At the RPBE-D3//r2SCAN+rVV10 level, SiMe3Cl adsorbed on dried amorphous SiO2, with strained, exposed Si and 1.4 free OH per nm² (non-dissociative adsorption, θ = 0.69 nm⁻²) (remark: the same calculation in r2SCAN+rVV10 missed its lab check; one small patch, and a learned potential made the glass; the surface is metastable, as it has a lower form) shows an energy of adsorption, negative when adsorption is favorable of -0.66 eV. According to ωB97M-V//r2SCAN+rVV10, COS/Si(100)-(2×1) with OH and H on opposite ends of each dimer and every OH on the same side of the row (non-dissociative adsorption, θ = 0.85 nm⁻²) (remark: not checked against measurements; at best metastable, as a reacted form is lower in r2SCAN+rVV10) has an energy of adsorption, negative when adsorption is favorable of -0.28 eV.